Q: What does vdW-DF-cx give for geikielite (MgTiO₃)?
A: The aggregate shear modulus is 88.9 GPa, the tensile modulus (isotropic) is 227 GPa, the orientation-averaged Poisson's ratio is 0.276, the elastic tensor component C11 is 324 GPa, the elastic tensor component C12 is 138 GPa and the elastic tensor component C13 is 88.0 GPa.